Calculated properties

BaMgC₂N₄ [R3̄m, no. 166] by LDA (remark: doubtful: it includes the strain energy of another functional's geometry) => formation energy from the elements -0.7 eV per atom